Computed values

TiMoSe$_4$ (space group P$\bar{6}$m2), V$_{Mo}$ (q = 0) defect, 24-atom cell, from the pure elements by LDA => ΔE$_f$ 5.3 eV
B$_2$PN (space group P$\bar{4}$m2) by PBEsol => bulk modulus K 232 GPa